DFT results

clean GaN (10-10) facet, reaction Be (adatom) + Ga (top layer) → Be (top layer) + Ga (adatom) (an adatom's exchange into the top layer), A = 1.32 nm² per surface cell
functional: transition-state theory on rev-vdW-DF2//r2SCAN+rVV10
remark: not checked against measurements
log10 of the rate constant in s⁻¹ at 700 °C: 10.8
log10 of the rate constant in s⁻¹ at 900 °C: 11.2
log10 of the rate constant in s⁻¹ at 1100 °C: 11.5

isolated platinum adatom at an A step on Pt(111)
functional: transition-state theory on RPBE with PBEsol's prefactor
remark: the same calculation in r2SCAN+rVV10 missed its lab check on barriers; the prefactor is assumed, and may be tenfold off
k_ex,down per path (T = 25 °C): 1e+07 s⁻¹
k_ex,down per path (T = 100 °C): 1.2e+08 s⁻¹
k_ex,down per path (T = 250 °C): 1.9e+09 s⁻¹
k_ex,down per path (T = 400 °C): 8.7e+09 s⁻¹